Simulation summary

Crystal; Space group; System; Method; Result
CaZn₄Al₂; I4/mmm; neutral Zn vacancy, supercell size: 28 atoms; vdW-DF-cx; density of states within about 0.4 eV of the Fermi level 0.348 states/eV per atom
LaInO; P4/nmm; neutral H at an interstitial site, supercell size: 24 atoms; optPBE-vdW; density of states within about 0.4 eV of the Fermi level 0.390 states/eV per atom
Ba₄As; I4/m; neutral Ba self-interstitial, supercell size: 25 atoms; GGA-PBEsol; density of states within about 0.4 eV of the Fermi level 1.111 states/eV per atom
Rh14CuAl; P4/mmm; neutral Rh vacancy (site 5 of 5), 32-atom cell; GGA-PBEsol; density of states within about 0.4 eV of the Fermi level 1.303 states/eV per atom
Ti₄GeSi; P4/mcc; neutral Ge vacancy, supercell size: 24 atoms; N12; density of states within about 0.4 eV of the Fermi level 0.878 states/eV per atom
Ti₄Ru₅Ga; P4/mmm; -; HSE; density of states within about 0.4 eV of the Fermi level 0.185 states/eV per atom
Ti4GeC2P; P-6m2; neutral P-on-Ge antisite, 32-atom cell; r²SCAN; density of states within about 0.4 eV of the Fermi level 0.415 states/eV per atom
TaIr₄Al₅; P4/mmm; -; optB88-vdW; density of states within about 0.4 eV of the Fermi level 0.274 states/eV per atom
La₂Zn₃Al₆; P31m; -; r²SCAN; density of states within about 0.4 eV of the Fermi level 0.271 states/eV per atom
Ta₄V₄GaGe₃; P2/m; -; GGA-PBEsol; "density of states within about 0.4 eV of the Fermi level 0.730 states/eV per atom; shear modulus (Hill average) 98.05 GPa; Young's modulus (Hill average) 253.4 GPa; highest zone-centre vibration of the computed cell 419.7 cm⁻¹; energy of mixing from TaVGa and TaVGe in the Imma structure -8.447 meV/atom; Poisson's ratio (Hill average) 0.292"
YPd; P21/m; -; optB88-vdW; density of states within about 0.4 eV of the Fermi level 0.669 states/eV per atom
Y₃CuAl₃Si₂; P31m; Ga atom occupying an Al lattice site, 1 of 9 replaced; HSE12s; density of states within about 0.4 eV of the Fermi level 0.330 states/eV per atom
Sc₄InAl; Amm2; -; HSE; density of states within about 0.4 eV of the Fermi level 0.877 states/eV per atom
ScHfZr₆; Amm2; -; HISS; density of states within about 0.4 eV of the Fermi level 0.529 states/eV per atom
TiRhCuAl; F4̄3m; Si atom occupying an Al lattice site, 1 of 8 replaced; OFR2; density of states within about 0.4 eV of the Fermi level 0.646 states/eV per atom
Ca₅Y₃S₈; R3̄m; neutral Y vacancy, supercell size: 32 atoms; HSEsol; density of states within about 0.4 eV of the Fermi level 0.180 states/eV per atom